Computed values

An In atom (neighbours O at 2.12, 2.14, 2.21 and 2.31 Å; H at 1.80 Å; nearest metal In at 3.14 Å; 1.8 Å from the defect) at an O vacancy holding one H (charge -1; as H on metal; the missing O was bonded to 2 In and 2 Zn; nearest metals In at 2.0 Å, Zn at 2.0 Å, In at 2.5 Å, Zn at 2.8 Å and Ga at 3.6 Å) in amorphous-phase InGaZnO₄ was studied in HSE06 on r2SCAN geometries (remark: such values missed their lab check, which had only other elements; a learned potential made the glass; it may ionize in a larger cell; metals trap two of the electrons, and in HSE06 such forms are almost never as stable as charge +1), where its ¹¹⁵In NMR quadrupolar coupling parameter C_Q equals -315 MHz and its EFG asymmetry parameter η equals 0.81.